Calculated properties

Within rev-vdW-DF2, the reaction Al(C2H5)2* + IrCl(CO)3* → Al(C2H5)2Cl* + Ir(CO)3* on Al/Ir-terminated IrAl(110) (remark: this method puts whole depositions too far uphill) is found to have a reaction energy (each species adsorbed separately) of -0.79 eV.

Within LC-ωPBE-D3(BJ)/SMD//B3LYP-D4, the aqueous cleavage of the In-Sb bond of InCl2(H2O)-SbH2 (a cluster model of InSb) by HF (3 further explicit waters, etchant at 1 mol/L, a path on which the metal first binds the new group) (remark: this method missed its lab check; the metal has fewer neighbors than in many solids, so may react far more easily than its film; the metal may hold too few waters; ωB97M-V's barriers on metals are below measured ones) is found to have a Gibbs energy barrier at 25 °C (largest rise from the reactants or any minimum reached first) of 81.7 kJ/mol and a log10 of the Eyring rate per bond in s⁻¹ (25 °C, 1 mol/L of etchant) of -1.5.